ZnNa2Ge2S6 (space group Cc, No. 9) (on the r2SCAN structure) was studied in r²SCANh, where its calculated minimum vertical gap between the valence and conduction bands equals 3.45 eV. Experiment gives ZnNa2Ge2S6 (Cc) a band gap of 3.25 eV.

Within r²SCANh, delafossite LaCuO2 (space group R-3m) (remark: the highest polar mode's) is found to have a zone-center TO phonon frequency of 621 1/cm.

Pb3O4 (space group P42/mbc) was studied in rVV10, where its unit-cell edge length a equals 8.942 angstrom and its unit-cell edge length c equals 6.810 angstrom. When it is measured, a = 8.815, c = 6.563 Å (tetragonal).

Within rev-vdW-DF2, MoCeO4Cl (space group Pc, No. 7) is found to have a site-resolved spin magnetic moment of Ce of 0.66 μ_B and a site-resolved spin magnetic moment of Mo of 0.04 μ_B.

tetragonal dimanganese antimonide (space group P4/nmm, No. 129) was studied in revTPSS, where its total magnetic moment per atom equals 0.5 μ_B/atom. Measurements on it find a saturation moment per atom of 0.624 μB (Cu2Sb (C38) type, extrapolated to 0 K, magnetization).

Within vdW-DF3-opt2, Al20Ti2La (space group Fd-3m, No. 227) is found to have a total magnetic moment per atom of 0.0 μ_B/atom.

Within PBE+U, V3BiPb3O12 (space group Cc, No. 9) is found to have a formation energy per atom of -2.1 eV/atom.

Within DD-r²SCANH with spin-orbit coupling, tetragonal BiOBr (space group P4/nmm) (on the r2SCAN+rVV10 structure) is found to have a calculated E_g of 3.1 eV. Experimentally, it has a band gap of 2.77 eV.

Within MACE-MPA-0 (a learned potential that was trained on PBE), at its own relaxed structure and not DFT's, cesium hydroxide (space group Cmc21, No. 36) is found to have a formation energy per atom of -1.2 eV/atom. Experimentally, CsOH (Cmcm) has a formation enthalpy of -416.2 kJ/mol (298.15 K).

gallium phosphide was studied in r²SCANh, where its incompressibility equals 90 GPa. When it is measured, the bulk modulus is 89.3 GPa.

gallium arsenide was studied in PBE0, where its ε(0) equals 13. As measured, GaAs (F-43m) has a static permittivity of 13.18 (sphalerite, at 1 MHz).

Within PBE+D3, 6H-perovskite ZnBa3Sb2O9 is found to have a formation energy per atom of -2.2 eV/atom.